DFT results

Within HSE06, the neutral indium vacancy (V_In) in InPd₃Mg₄ (P4/mmm, #123) (32-atom cell, from the pure elements) (remark: doubtful: it includes the strain energy of another functional's geometry) is found to have a formation energy of 0.40 eV.